r2SCAN ΔSCF on r2SCAN+rVV10 geometries run on hydroxylated wz-ZnO(0001) (5.6 μ-OH nm⁻²), surface Zn atom (bonded to 3 O, and to O of the adsorbate; 1.2 Å below the adsorbate-free surface's top heavy atom; one of 2 alike) beside intact adsorbed H2O2, coverage 0.92 × 10¹⁴ cm⁻² (remark: the slab has an unscreened polarization field; at best metastable, as a reacted form is lower; a bond of the surface opens) finished: Zn 2p3/2 XPS shift due to final-state effects, measured from the substrate's own peak = 0.31 eV